Computed values

[HSE06] ordered Sc0.125Al0.875N (Cm), P interstitial (P_{i}), alloy with an ordered atomic arrangement (remark: a lower state may be missing; this method missed its lab check on levels): zero phonon line (hole capture at charge -1) = 3.55 eV, relaxation energy (hole capture at charge -1) = 1.46 eV, emission peak if radiative (hole capture at charge -1) = 2.08 eV, emission width at 300 K (hole capture at charge -1) = 0.72 eV
[r2SCAN with HSE06 band edges] cubic Sc2O3 (Ia-3), W replacing Sc (W_{Sc}), Wyckoff 8a site, 6-fold coordinated by O, mean neighbour distance 2.12 Å: zero phonon line (electron capture at charge +3) = 3.10 eV, relaxation energy (electron capture at charge +3) = 1.03 eV, mean phonon energy (electron capture at charge +3) = 87 meV, lower bound on the Huang Rhys factor (electron capture at charge +3) = 11.9, classical barrier to nonradiative capture (electron capture at charge +3) = 1.03 eV, emission width at 300 K (electron capture at charge +3) = 0.73 eV
[r2SCAN with HSE06 band edges] hexagonal GaN, Nb replacing Ga (Nb_{Ga}): zero phonon line (hole capture at charge +1) = 2.47 eV, relaxation energy (hole capture at charge +1) = 0.63 eV, mean phonon energy (hole capture at charge +1) = 83 meV, lower bound on the Huang Rhys factor (hole capture at charge +1) = 7.7, classical barrier to nonradiative capture (hole capture at charge +1) = 1.32 eV, emission width at 300 K (hole capture at charge +1) = 0.56 eV
[r2SCAN with HSE06 band edges + a polaron self-interaction correction] zinc-blende CdS, Cu replacing Cd (Cu_{Cd}) (remark: this method missed its lab check on levels): zero phonon line (electron capture at charge 0) = 0.66 eV, relaxation energy (electron capture at charge 0) = 0.25 eV, mean phonon energy (electron capture at charge 0) = 20 meV, lower bound on the Huang Rhys factor (electron capture at charge 0) = 12.6, classical barrier to nonradiative capture (electron capture at charge 0) = 0.17 eV, emission width at 300 K (electron capture at charge 0) = 0.27 eV
[r2SCAN with HSE06 band edges + a polaron self-interaction correction] rutile MgF2 (P42/mnm), Zn on Mg's site: zero phonon line (electron capture at charge +1) = 7.33 eV, relaxation energy (electron capture at charge +1) = 1.76 eV, mean phonon energy (electron capture at charge +1) = 67 meV, lower bound on the Huang Rhys factor (electron capture at charge +1) = 26.3, classical barrier to nonradiative capture (electron capture at charge +1) = 4.41 eV, emission width at 300 K (electron capture at charge +1) = 0.87 eV
[HSE06] quartz (SiO2) (P3_221), Sc replacing Si (Sc_{Si}) (remark: not checked against measurements): zero phonon line (electron capture at charge 0) = 6.35 eV, relaxation energy (electron capture at charge 0) = 1.43 eV, mean phonon energy (electron capture at charge 0) = 85 meV, lower bound on the Huang Rhys factor (electron capture at charge 0) = 16.7, classical barrier to nonradiative capture (electron capture at charge 0) = 4.24 eV, emission peak if radiative (electron capture at charge 0) = 4.92 eV
[r2SCAN with HSE06 band edges] zinc-blende AlP (F-43m), Fe interstitial (Fe_{i}) (remark: a lower state may be missing): zero phonon line (electron capture at charge +2) = 1.67 eV, relaxation energy (electron capture at charge +2) = 0.20 eV, mean phonon energy (electron capture at charge +2) = 45 meV, lower bound on the Huang Rhys factor (electron capture at charge +2) = 4.4, classical barrier to nonradiative capture (electron capture at charge +2) = 2.72 eV, emission width at 300 K (electron capture at charge +2) = 0.27 eV
[HSE06] zinc-blende GaAs (F-43m), C on Ga's site (remark: this method missed its lab check on levels): zero phonon line (hole capture at charge 0) = 1.06 eV, relaxation energy (hole capture at charge 0) = 0.18 eV, mean phonon energy (hole capture at charge 0) = 26 meV, lower bound on the Huang Rhys factor (hole capture at charge 0) = 6.9, classical barrier to nonradiative capture (hole capture at charge 0) = 1.07 eV, emission peak if radiative (hole capture at charge 0) = 0.88 eV
[r2SCAN with HSE06 band edges] ferroelectric LiTaO3 (R3c), W replacing Ta (W_{Ta}): zero phonon line (hole capture at charge 0) = 4.20 eV, relaxation energy (hole capture at charge 0) = 1.00 eV, mean phonon energy (hole capture at charge 0) = 90 meV, lower bound on the Huang Rhys factor (hole capture at charge 0) = 11.1, classical barrier to nonradiative capture (hole capture at charge 0) = 2.55 eV, emission width at 300 K (hole capture at charge 0) = 0.73 eV
[r2SCAN with HSE06 band edges] ordered Hf0.5Zr0.5O2 (P-1), Ti replacing Hf (Ti_{Hf}), alloy with an ordered atomic arrangement (remark: this method missed its lab check on levels): zero phonon line (hole capture at charge -1) = 3.99 eV, relaxation energy (hole capture at charge -1) = 0.88 eV, mean phonon energy (hole capture at charge -1) = 73 meV, lower bound on the Huang Rhys factor (hole capture at charge -1) = 11.9, classical barrier to nonradiative capture (hole capture at charge -1) = 2.77 eV, emission width at 300 K (hole capture at charge -1) = 0.63 eV
[HSE06] α-Al2O3 (R-3c), interstitial Cr (remark: a lower state may be missing; the guest may have taken a host atom's site; this method missed its lab check on levels): zero phonon line (electron capture at charge +3) = 4.37 eV, relaxation energy (electron capture at charge +3) = 2.34 eV, emission peak if radiative (electron capture at charge +3) = 2.03 eV, emission width at 300 K (electron capture at charge +3) = 0.94 eV
[r2SCAN with HSE06 band edges] hafnon (HfSiO4), Mo replacing Si (Mo_{Si}): zero phonon line (hole capture at charge 0) = 3.78 eV, relaxation energy (hole capture at charge 0) = 1.07 eV, mean phonon energy (hole capture at charge 0) = 85 meV, lower bound on the Huang Rhys factor (hole capture at charge 0) = 12.6, classical barrier to nonradiative capture (hole capture at charge 0) = 1.73 eV, emission width at 300 K (hole capture at charge 0) = 0.74 eV
[r2SCAN with HSE06 band edges] bixbyite In2O3 (Ia-3), N on O's site (remark: this method missed its lab check on levels): zero phonon line (hole capture at charge -1) = 2.04 eV, relaxation energy (hole capture at charge -1) = 0.76 eV, mean phonon energy (hole capture at charge -1) = 44 meV, lower bound on the Huang Rhys factor (hole capture at charge -1) = 17.1, classical barrier to nonradiative capture (hole capture at charge -1) = 0.54 eV, emission width at 300 K (hole capture at charge -1) = 0.52 eV
[r2SCAN+rVV10 with HSE06 band edges] h-BN (P6_3/mmc), Co replacing B (Co_{B}) (remark: this method missed its lab check on levels): zero phonon line (hole capture at charge -1) = 2.93 eV, relaxation energy (hole capture at charge -1) = 0.45 eV, mean phonon energy (hole capture at charge -1) = 110 meV, lower bound on the Huang Rhys factor (hole capture at charge -1) = 4.1, classical barrier to nonradiative capture (hole capture at charge -1) = 3.39 eV, emission width at 300 K (hole capture at charge -1) = 0.53 eV
[r2SCAN with HSE06 band edges] tetragonal HfO2, Nb replacing Hf (Nb_{Hf}) (remark: this method missed its lab check on levels): zero phonon line (hole capture at charge 0) = 4.13 eV, relaxation energy (hole capture at charge 0) = 1.05 eV, mean phonon energy (hole capture at charge 0) = 67 meV, lower bound on the Huang Rhys factor (hole capture at charge 0) = 15.6, classical barrier to nonradiative capture (hole capture at charge 0) = 2.27 eV, emission width at 300 K (hole capture at charge 0) = 0.67 eV
[r2SCAN with HSE06 band edges] GaAl7N8 (Cm), interstitial Ti, an ordered alloy (remark: a lower state may be missing; an unsure finite-size correction): zero phonon line (electron capture at charge +3) = 3.05 eV, relaxation energy (electron capture at charge +3) = 0.93 eV, emission width at 300 K (electron capture at charge +3) = 0.65 eV
[r2SCAN with HSE06 band edges] beta-SiC, Au replacing C (Au_{C}) (remark: an unsure finite-size correction): zero phonon line (hole capture at charge +2) = 1.35 eV, relaxation energy (hole capture at charge +2) = 0.30 eV, mean phonon energy (hole capture at charge +2) = 72 meV, lower bound on the Huang Rhys factor (hole capture at charge +2) = 4.2, classical barrier to nonradiative capture (hole capture at charge +2) = 0.90 eV, emission width at 300 K (hole capture at charge +2) = 0.37 eV
[HSE06] 3R-MoS2, Cr replacing Mo (Cr_{Mo}) (remark: this method missed its lab check on levels): zero phonon line (hole capture at charge -1) = 0.76 eV, relaxation energy (hole capture at charge -1) = 0.14 eV, mean phonon energy (hole capture at charge -1) = 27 meV, lower bound on the Huang Rhys factor (hole capture at charge -1) = 5.3, classical barrier to nonradiative capture (hole capture at charge -1) = 0.66 eV, emission peak if radiative (hole capture at charge -1) = 0.61 eV
[DD-RSH-CAM] zinc-blende GeSi (F-43m), Ag on Si's site: zero phonon line (hole capture at charge -1) = 0.63 eV, relaxation energy (hole capture at charge -1) = 0.12 eV, mean phonon energy (hole capture at charge -1) = 31 meV, lower bound on the Huang Rhys factor (hole capture at charge -1) = 4.0, classical barrier to nonradiative capture (hole capture at charge -1) = 0.52 eV, emission peak if radiative (hole capture at charge -1) = 0.50 eV
[r2SCAN with HSE06 band edges] YAl3N4 (Cm), B replacing N (B_{N}), ordered alloy structure, 2a position with a local environment of 2 Al and 2 Y, site–neighbour distances averaging 1.99 Å: zero phonon line (hole capture at charge +1) = 2.35 eV, relaxation energy (hole capture at charge +1) = 0.62 eV, mean phonon energy (hole capture at charge +1) = 93 meV, lower bound on the Huang Rhys factor (hole capture at charge +1) = 6.7, classical barrier to nonradiative capture (hole capture at charge +1) = 1.19 eV, emission width at 300 K (hole capture at charge +1) = 0.58 eV
[r2SCAN with HSE06 band edges] ZnInGaO4 (R3m), Rh replacing In (Rh_{In}): zero phonon line (electron capture at charge +1) = 1.66 eV, relaxation energy (electron capture at charge +1) = 0.63 eV, mean phonon energy (electron capture at charge +1) = 62 meV, lower bound on the Huang Rhys factor (electron capture at charge +1) = 10.2, classical barrier to nonradiative capture (electron capture at charge +1) = 0.41 eV, emission width at 300 K (electron capture at charge +1) = 0.51 eV
[HSE06] wurtzite ZnO (P6_3mc), Pb replacing Zn (Pb_{Zn}): zero phonon line (electron capture at charge +2) = 1.47 eV, relaxation energy (electron capture at charge +2) = 0.75 eV, mean phonon energy (electron capture at charge +2) = 61 meV, lower bound on the Huang Rhys factor (electron capture at charge +2) = 12.4, classical barrier to nonradiative capture (electron capture at charge +2) = 0.17 eV, emission peak if radiative (electron capture at charge +2) = 0.71 eV
[HSE06] zinc-blende GaSb (F-43m), W replacing Ga (W_{Ga}) (remark: an unsure finite-size correction): zero phonon line (electron capture at charge +1) = 0.52 eV, relaxation energy (electron capture at charge +1) = 0.13 eV, mean phonon energy (electron capture at charge +1) = 15 meV, lower bound on the Huang Rhys factor (electron capture at charge +1) = 8.6, classical barrier to nonradiative capture (electron capture at charge +1) = 0.29 eV, emission peak if radiative (electron capture at charge +1) = 0.39 eV
[DD-RSH-CAM] YAG (Y3Al5O12) (Ia-3d), Zr on Y's site (remark: this method missed its lab check on levels): zero phonon line (hole capture at charge 0) = 6.07 eV, relaxation energy (hole capture at charge 0) = 1.09 eV, mean phonon energy (hole capture at charge 0) = 76 meV, lower bound on the Huang Rhys factor (hole capture at charge 0) = 14.4, classical barrier to nonradiative capture (hole capture at charge 0) = 5.70 eV, emission peak if radiative (hole capture at charge 0) = 4.98 eV